Calculated properties

Q: What does HSE12 give for rhombohedral Hg4Mg3Se7 (#160)?
A: The volume is 28 Å3/atom.

Q: What does GGA-PBEsol give for rhombohedral C6Nb5Ta (#155)?
A: The density of states N(E) averaged over approximately EF ± 0.4 eV is 0.425 states/eV per atom.

Q: What does HSE give for orthorhombic O4SiTi (#65)?
A: The calculated smallest direct gap is 2.674 eV.

Task: estimate the GGA-PBEsol result for trigonal Fe5Si (#164).
Answer: mL (most magnetic element) 0.037 μ_B, νH 0.312, isotropic aggregate VP 6.753 km s⁻¹, vt (polycrystal) 3.531 km s⁻¹ and Debye temperature ΘD from the average sound velocity 533.6 K

Task: estimate the r²SCAN result for RuCo3Ni2 (Amm2) (remark: doubtful).
Answer: formation enthalpy 0.1 eV atom⁻¹

Q: What does MACE-MPA-0 (machine-learned potential) give for cubic Co2Pt (#227)?
A: The bulk elastic modulus is 225 GPa.

Q: What does HSE give for tetragonal GeMgRb2S4 (#121) (remark: doubtful)?
A: The electron effective mass is 0.34 m0.

Task: estimate the MACE-MPA-0 (machine-learned potential) result for hexagonal AsC2Hf4S (#187).
Answer: volume 15 Å3/atom

Task: estimate the MS-B86bl result for trigonal HfNbS3Te (#156) (remark: doubtful).
Answer: density of states N(E) averaged over approximately EF ± 0.2 eV 0.530 states/eV per atom

Task: estimate the GGA-PBEsol result for monoclinic Co4Ni3Pt (#10).
Answer: total magnetic moment per atom 1.1 μB/atom

Q: What does r²SCAN give for CrCu2Pd (Fm-3m) (remark: not the ground state)?
A: The formation enthalpy is 0.0 eV atom⁻¹.

Task: estimate the TASK result for tetragonal BrCdCl2Cs (#123).
Answer: calculated energy band gap 2.9 eV